[r2SCAN+rVV10 shifted to the HSE06 gap] RbCeZnTe₃ in #63: zero-frequency electronic refractive index = 2.37, high-frequency dielectric constant = 5.62, n(589 nm) = 2.52, optical birefringence (λ → ∞) = 0.132, optical anisotropy Δn (589 nm) = 0.173, absorption threshold for vertical transitions at α = 1 μm⁻¹ = 2.98 eV
[r2SCAN+rVV10 shifted to the HSE06 gap] C₁₄H₁₄Br₂N₆O in #2: zero-frequency electronic refractive index = 1.81, high-frequency dielectric constant = 3.26, n(589 nm) = 1.86, optical birefringence (λ → ∞) = 0.474, optical anisotropy Δn (589 nm) = 0.544, Abbe number = 18
[r2SCAN shifted to the HSE06 gap] Na₃Dy₂(BO₃)₃ in #38: zero-frequency electronic refractive index = 1.71, high-frequency dielectric constant = 2.92, n(589 nm) = 1.73, optical birefringence (λ → ∞) = 0.019, optical anisotropy Δn (589 nm) = 0.020, Abbe number = 58
[r2SCAN shifted to the HSE06 gap] cesium tetrafluorooxovanadate(V) (CsVOF₄) in #62: zero-frequency electronic refractive index = 1.63, high-frequency dielectric constant = 2.66, n(589 nm) = 1.65, optical birefringence (λ → ∞) = 0.081, optical anisotropy Δn (589 nm) = 0.087, Abbe number = 39
[r2SCAN+rVV10 shifted to the HSE06 gap] CH₆BeCl₃P in #7: zero-frequency electronic refractive index = 1.67, high-frequency dielectric constant = 2.79, n(589 nm) = 1.69, optical birefringence (λ → ∞) = 0.011, optical anisotropy Δn (589 nm) = 0.011, Abbe number = 49
[r2SCAN shifted to the HSE06 gap] Li₂CeMgSe₄ in #10: zero-frequency electronic refractive index = 2.66, high-frequency dielectric constant = 7.07, n(589 nm) = 3.23, optical birefringence (λ → ∞) = 0.206, optical anisotropy Δn (589 nm) = 0.465, absorption threshold for vertical transitions at α = 1 μm⁻¹ = 1.84 eV
[r2SCAN+rVV10 shifted to the HSE06 gap] AgTcH₂Cl₈ in #2: zero-frequency electronic refractive index = 2.46, high-frequency dielectric constant = 6.08, n(589 nm) = 1.97, optical birefringence (λ → ∞) = 0.838, optical anisotropy Δn (589 nm) = 0.613, absorption threshold for vertical transitions at α = 1 μm⁻¹ = 1.05 eV
[r2SCAN shifted to the HSE06 gap] K₄Mg₃F₁₀ in #139: zero-frequency electronic refractive index = 1.40, high-frequency dielectric constant = 1.97, n(589 nm) = 1.41, optical birefringence (λ → ∞) = 0.000, optical anisotropy Δn (589 nm) = 0.000, Abbe number = 120
[r2SCAN+rVV10 shifted to the HSE06 gap] (H₃O)In(HPO₃)₂ in #186: zero-frequency electronic refractive index = 1.60, high-frequency dielectric constant = 2.56, n(589 nm) = 1.61, optical birefringence (λ → ∞) = 0.042, optical anisotropy Δn (589 nm) = 0.042, Abbe number = 65
[r2SCAN shifted to the HSE06 gap + spin-orbit coupling] CsPbYBr₆ in #149: zero-frequency electronic refractive index = 1.84, high-frequency dielectric constant = 3.40, n(589 nm) = 1.91, optical birefringence (λ → ∞) = 0.041, optical anisotropy Δn (589 nm) = 0.052, Abbe number = 18
[r2SCAN+rVV10 shifted to the HSE06 gap] C₈H₁₀CdK₂N₂ in #15: zero-frequency electronic refractive index = 1.62, high-frequency dielectric constant = 2.63, n(589 nm) = 1.65, optical birefringence (λ → ∞) = 0.056, optical anisotropy Δn (589 nm) = 0.061, Abbe number = 36
[r2SCAN shifted to the HSE06 gap] Sc₂RhPuO₈ in #65: zero-frequency electronic refractive index = 2.60, high-frequency dielectric constant = 6.76, n(589 nm) = 3.05, optical birefringence (λ → ∞) = 0.561, optical anisotropy Δn (589 nm) = 1.101, absorption threshold for vertical transitions at α = 1 μm⁻¹ = 1.94 eV